DFT results

Q: What does DFT (PBE) give for Al4MgZnO8 [F-43m] (-1% biaxial strain in the (111) plane)?
A: The E(ε) − E(0) is 2.785 meV/atom and the ⟨σ<sub>∥</sub>⟩ (tension positive) is -4.299 GPa.

Q: What does DFT (PBE) give for WMoCuAl5 [P4/mmm] (+1.6% biaxial strain in the (001) plane)?
A: The E(ε) − E(0) is 7.605 meV/atom.

Q: What does DFT (r2SCAN) give for CsCl-type RuSi [Pm-3m] (+1.2% shear strain between [001] and [110])?
A: The E(ε) − E(0) is 0.278 meV/atom and the shearing stress is 0.715 GPa.

Q: What does RPBE give for Pt<sub>6</sub>PbSb [P4/mmm, No. 123] (-0.75% strain applied along the [110] axis)?
A: The E(ε) − E(0) is 0.271 meV/atom and the uniaxial stress (+ tensile, − compressive) is -0.611 GPa.

Q: What does DFT (PBE) give for ordered Hf<sub>0.5</sub>Zr<sub>0.5</sub>O<sub>2</sub> [Pmmn, No. 59] (+1.6% strain applied along the [001] axis)?
A: The E(ε) − E(0) is 1.929 meV/atom and the uniaxial stress (+ tensile, − compressive) is 3.700 GPa.

Task: estimate the PET-OMat-S (machine-learned potential) result for Ni<sub>4</sub>Al<sub>2</sub>BiSb [Pm, No. 6] (-0.5% strain applied along the [001] axis).
Answer: E(ε) − E(0) 0.109 meV/atom and uniaxial stress (+ tensile, − compressive) -0.451 GPa

Q: What does DFT (PBEsol) give for TiSiO<sub>4</sub> [Cmmm, No. 65] (+4.5% strain applied along the [001] axis)?
A: The E(ε) − E(0) is 22.99 meV/atom and the uniaxial stress (+ tensile, − compressive) is 17.56 GPa.

Q: What does DFT (r2SCAN) give for Si<sub>8</sub>C<sub>7</sub>Ge [Pm, No. 6] (uniaxial [001] strain of +2.4%, laterally clamped) (remark: doubtful)?
A: The E(ε) − E(0) is 8.657 meV/atom.

Q: What does PET-OMat-S (machine-learned potential) give for WTiSi<sub>2</sub> [Pmc2<sub>1</sub>, No. 26] (biaxial ε<sub>∥</sub> = +1%, (001) plane)?
A: The E(ε) − E(0) is 2.507 meV/atom and the ⟨σ<sub>∥</sub>⟩ (tension positive) is 2.724 GPa.

Task: estimate the DFT (PBE) result for AgTlTe [Pnma, No. 62] (biaxial ε<sub>∥</sub> = -0.8%, (001) plane).
Answer: E(ε) − E(0) 0.365 meV/atom and ⟨σ<sub>∥</sub>⟩ (tension positive) -0.252 GPa

Task: estimate the PET-OMat-S (machine-learned potential) result for In<sub>2</sub>Si<sub>2</sub>O<sub>7</sub> [C2/m, No. 12] (-1.2% strain applied along the [100] axis).
Answer: E(ε) − E(0) 1.031 meV/atom and uniaxial stress (+ tensile, − compressive) -2.210 GPa

Q: What does SevenNet-0 (machine-learned potential) give for beta-MnB (biaxial ε<sub>∥</sub> = +4.5%, (001) plane)?
A: The E(ε) − E(0) is 29.18 meV/atom and the ⟨σ<sub>∥</sub>⟩ (tension positive) is 12.84 GPa.